atomic Hf on a single HfS₂ sheet (1T polytype, isolated adatom) / r²SCAN+rVV10 (remark: may depend on the cell and k-mesh) / distance to the nearest S atom (at the easiest hop's saddle) 2.34 Å / height above the clean surface's outermost atom (at the easiest hop's saddle) 0.62 Å / Bader charge (at the easiest hop's saddle) 1.42 e / magnitude of its Hirshfeld spin moment (at the easiest hop's saddle) 0.23 μB
atomic Pt on a single SnS₂ sheet (1T polytype, isolated adatom) / r²SCAN+rVV10 / distance to the nearest S atom (at its lowest site) 2.30 Å / height above the clean surface's outermost atom (at its lowest site) 0.09 Å / Bader charge (at its lowest site) -0.08 e / magnitude of its Hirshfeld spin moment (at its lowest site) 0.00 μB